Simulation summary

the gas-phase dissociative electron attachment e⁻ + GeEtCl3 → GeEtCl2⁻ + Cl by CCSD(T)//ωB97X-D3(BJ) (remark: not checked against measurements) => minimum energy thermochemically required for the reaction at 0 K 1.18 eV
gas-phase dissociative electron attachment e⁻ + Se(OH)(OtBu) → Se(OH) + OtBu⁻ by r2SCAN-D4//ωB97X-D3(BJ) (remark: not checked against measurements) => minimum energy thermochemically required for the reaction at 0 K 0.66 eV
gas-phase dissociative electron attachment e⁻ + TiCpF2 → TiF2 + Cp⁻ by CCSD(T)//ωB97X-D3(BJ) (remark: not checked against measurements) => minimum energy thermochemically required for the reaction at 0 K 2.57 eV
gas-phase dissociative ionization e⁻ + ScEt2(OH) → ScEt(OH) + C2H5⁺ + 2 e⁻ by PBE0-D3(BJ)//ωB97X-D3(BJ) (remark: not checked against measurements) => minimum energy thermochemically required for the reaction at 0 K 10.86 eV
gas-phase dissociative ionization e⁻ + SiI(NMe2)2 → SiI(NMe2) + NMe2⁺ (rearranged) + 2 e⁻ by PBE0-D3(BJ)//ωB97X-D3(BJ) (remark: not checked against measurements) => minimum energy thermochemically required for the reaction at 0 K 7.95 eV
gas-phase dissociative electron attachment e⁻ + TaO(OH)(OtBu)2 → Ta(OH)(OtBu)2⁻ + O by PBE0-D3(BJ)//ωB97X-D3(BJ) (remark: not checked against measurements) => minimum energy thermochemically required for the reaction at 0 K 8.17 eV
gas-phase ion-pair formation e⁻ + SiI(NMe2) → SiI⁻ + NMe2⁺ (rearranged) + e⁻ by CCSD(T)//ωB97X-D3(BJ) (remark: not checked against measurements) => minimum energy thermochemically required for the reaction at 0 K 8.16 eV
gas-phase ion-pair formation e⁻ + La(NH2)(NMe2)2 → La(NH2)(NMe2)⁺ + NMe2⁻ + e⁻ by r2SCAN-D4//ωB97X-D3(BJ) (remark: not checked against measurements) => minimum energy thermochemically required for the reaction at 0 K 7.51 eV
gas-phase dissociative ionization e⁻ + Rh(iPr-amd)(C2H4) → Rh(C2H4)⁺ + iPr-amd + 2 e⁻, iPr-amd: N,N'-diisopropylacetamidinato by B2GP-PLYP-D3(BJ)//ωB97X-D3(BJ) (remark: not checked against measurements) => minimum energy thermochemically required for the reaction at 0 K 10.65 eV
the gas-phase ion-pair formation e⁻ + Ti(GeH3)(NMe2)3 → Ti(GeH3)(NMe2)2⁻ + NMe2⁺ (rearranged) + e⁻ by PBE0-D3(BJ)//ωB97X-D3(BJ) (remark: not checked against measurements) => minimum energy thermochemically required for the reaction at 0 K 8.45 eV
gas-phase dissociative electron attachment e⁻ + LaCp2(SiH3) → LaCp2⁻ + SiH3 by r2SCAN-D4//ωB97X-D3(BJ) (remark: not checked against measurements; a ground state's spin is unsure) => minimum energy thermochemically required for the reaction at 0 K 1.86 eV
the gas-phase dissociative electron attachment e⁻ + Ni(dmae)2 → Ni(dmae) + dmae⁻, dmae: 2-dimethylaminoethoxo by ωB97M-V//ωB97X-D3(BJ) (remark: not checked against measurements) => minimum energy thermochemically required for the reaction at 0 K 2.72 eV